## Si, Tl on a lattice site (Tl_{Si}), spin state with total moment 1 μB for defect charge 0 and 0 μB for defect charge -1
hybrid DFT (HSE06) results
remark: from an extrapolated curve; such barriers missed their lab check, and real ones can be far lower
classical electron capture barrier at charge 0 from the configuration coordinate diagram: 0.93 eV
hole capture barrier Eb (classical, CCD, initial charge state q = -1): 0.14 eV

## ZnO (zinc oxide), Zn-site vacancy (V_{Zn}), spin state with total moment 2 μB for defect charge 0 and 1 μB for defect charge -1
DFT (r2SCAN) results
remark: from an extrapolated curve; such barriers missed their lab check, and real ones can be far lower
classical electron capture barrier at charge 0 from the configuration coordinate diagram: 0.69 eV